Calculated properties

formula  symmetry  case  functional  remark  result
CdSn2As2  R-3m  -  DFT (LDA)  -  N(E) within ~0.2 eV of EF 0.277 states/eV per atom
TaWMo₂  #10  +2% biaxial strain in (001), no Poisson relaxation  DFT-r2SCAN  -  N(E) within ~0.2 eV of EF 0.395 states/eV per atom; mean magnitude of the group velocity on the Fermi surface 7.268 10⁵ m/s; ΔE vs. the undeformed cell 23.25 meV per atom; average of the two in-plane principal stresses (tension taken as positive) 11.02 GPa
Ni₂AuPb  #225  keeping the Ni₂AuSn lattice  DFT-PBEsol  -  N(E) within ~0.2 eV of EF 0.540 states/eV per atom; mean magnitude of the group velocity on the Fermi surface 6.458 10⁵ m/s; largest single-site spin moment (m_max) 0.000 Bohr magnetons
AgCu₂Au  #156  (101̄0)-plane biaxial strain: +2.4%  DFT-PBEsol  -  N(E) within ~0.2 eV of EF 0.304 states/eV per atom; mean magnitude of the group velocity on the Fermi surface 11.00 10⁵ m/s
TaZrCN  #156  -  DFT-PBE  -  N(E) within ~0.2 eV of EF 0.734 states/eV per atom; mean magnitude of the group velocity on the Fermi surface 2.917 10⁵ m/s
ZrTiGe₂Si₂  #5  (001)-plane biaxial strain: +2%  DFT-PBEsol  -  N(E) within ~0.2 eV of EF 0.351 states/eV per atom; ΔE vs. the undeformed cell 10.30 meV per atom; average of the two in-plane principal stresses (tension taken as positive) 5.077 GPa
MoReSe₄  #187  -  r2SCAN+rVV10  -  N(E) within ~0.2 eV of EF 0.538 states/eV per atom
NiSi2  I4/mmm  -  DFT-PBEsol  -  N(E) within ~0.2 eV of EF 0.547 states/eV per atom; mean magnitude of the group velocity on the Fermi surface 6.245 10⁵ m/s; E − E_fluorite 389.5 meV per atom
Co2Cu3Al3  P-6m2  -  DFT-PBEsol  -  N(E) within ~0.2 eV of EF 0.666 states/eV per atom; largest single-site spin moment (m_max) 0.000 Bohr magnetons
SnZnSeTe  P4/mmm  -  DFT-PBE  -  N(E) within ~0.2 eV of EF 0.306 states/eV per atom; mean magnitude of the group velocity on the Fermi surface 6.948 10⁵ m/s
IrCo₃GeSi₃  #6  keeping the IrPt₃GeSi₃ lattice  DFT-PBE  -  N(E) within ~0.2 eV of EF 0.750 states/eV per atom
Zr2Si  I4/mcm  -  DFT-PBEsol  -  N(E) within ~0.2 eV of EF 0.548 states/eV per atom
SnSi₂  #74  keeping the GeSi₂ lattice  DFT (LDA)  doubtful  N(E) within ~0.2 eV of EF 0.111 states/eV per atom
NiHgAsBr  #156  -  DFT-PBE  -  N(E) within ~0.2 eV of EF 0.321 states/eV per atom; mean magnitude of the group velocity on the Fermi surface 5.560 10⁵ m/s
TiNbCN  #160  keeping the ZrNbCN lattice  DFT-r2SCAN  -  N(E) within ~0.2 eV of EF 0.401 states/eV per atom; mean magnitude of the group velocity on the Fermi surface 5.441 10⁵ m/s
Zn3Bi2  Pn-3m  on the lattice of Zn3Sb2  DFT (LDA)  -  N(E) within ~0.2 eV of EF 0.171 states/eV per atom
Sr2RuSnO6  I4/m  +1.6% uniaxial strain along [001]  DFT-PBEsol  -  N(E) within ~0.2 eV of EF 0.483 states/eV per atom; spin polarization near the Fermi level -98.91 %; largest single-site spin moment (m_max) 1.361 Bohr magnetons
Nb3Zn  Pmm2  -  DFT-PBEsol  -  N(E) within ~0.2 eV of EF 0.980 states/eV per atom; mean magnitude of the group velocity on the Fermi surface 3.053 10⁵ m/s
VMoN2  P-3m1  -  DFT-r2SCAN  -  N(E) within ~0.2 eV of EF 0.479 states/eV per atom
Ti2NbMoN4  P3m1  -  DFT-PBE  -  N(E) within ~0.2 eV of EF 0.648 states/eV per atom
TiNiGeSi  Pm  -  DFT-PBE  -  N(E) within ~0.2 eV of EF 0.628 states/eV per atom
NbMoS2Se2  R3m  -  rev-vdW-DF2  -  N(E) within ~0.2 eV of EF 0.457 states/eV per atom
CrNbS₄  #65  under uniaxial strain of -2% in the [001] direction  DFT-PBEsol  -  N(E) within ~0.2 eV of EF 0.536 states/eV per atom; spin polarization near the Fermi level 20.42 %; largest single-site spin moment (m_max) 2.014 Bohr magnetons; ΔE vs. the undeformed cell 3.011 meV per atom; uniaxial stress (tension positive) -2.417 GPa
VGa₂  #180  -  WC  -  N(E) within ~0.2 eV of EF 0.858 states/eV per atom
NbIrCoNi  Pmmm  -  TPSS  -  N(E) within ~0.2 eV of EF 0.506 states/eV per atom; mean magnitude of the group velocity on the Fermi surface 3.300 10⁵ m/s; spin polarization near the Fermi level -56.23 %; largest single-site spin moment (m_max) 0.707 Bohr magnetons
FeCo2Cu  P4/mmm  on the lattice of FeCo2Pd  DFT-PBEsol  -  N(E) within ~0.2 eV of EF 0.803 states/eV per atom; mean magnitude of the group velocity on the Fermi surface 3.242 10⁵ m/s; spin polarization near the Fermi level -57.11 %; largest single-site spin moment (m_max) 2.727 Bohr magnetons
Co₂NiSi₆  #71  at a pressure of 8 GPa  DFT-PBE  -  N(E) within ~0.2 eV of EF 0.207 states/eV per atom
ScZrVMn  #47  [100]–[010] shear strain: +4.5%  DFT-PBE  not the ground state  N(E) within ~0.2 eV of EF 1.248 states/eV per atom; mean magnitude of the group velocity on the Fermi surface 2.303 10⁵ m/s; spin polarization near the Fermi level -50.65 %; largest single-site spin moment (m_max) 2.698 Bohr magnetons; ΔE vs. the undeformed cell 4.351 meV per atom; shear stress 1.829 GPa
CaSrNb₂O₆  #123  -  DFT-PBE  -  N(E) within ~0.2 eV of EF 0.237 states/eV per atom
body-centered cubic niobium metal  -  -  AM05  -  N(E) within ~0.2 eV of EF 1.484 states/eV per atom; mean magnitude of the group velocity on the Fermi surface 5.702 10⁵ m/s
WMoS₆  #123  -  DFT (LDA)  -  N(E) within ~0.2 eV of EF 0.604 states/eV per atom
LiRhIn₂  #225  -  DFT-PBEsol  -  N(E) within ~0.2 eV of EF 0.368 states/eV per atom; mean magnitude of the group velocity on the Fermi surface 9.039 10⁵ m/s; direction-averaged Drude plasma frequency 7.003 eV; direction-averaged ρλ 9.356 10⁻¹⁶ Ω m²